Calculated properties

HSE gives YAl2BN4 (P2/m) a volume of 9.6 Å³/atom. GGA-PBEsol predicts that Ru3Pd3Al5Sn (Cmm2) (-0.5% biaxial strain in the (001) plane) has a volume of 14.1 Å³/atom.